DFT results

Tm2In3 [P4/m]
functional: r2SCAN
density: 9.09 g/cm³
energy above competing phases: 26 meV/atom
states at Fermi level: 0.55 per eV per atom

Cs2HgGeTe4 [I-42m]
functional: r2SCAN+rVV10
density: 5.76 g/cm³
energy above competing phases: 1 meV/atom
cohesive energy: 2.71 eV/atom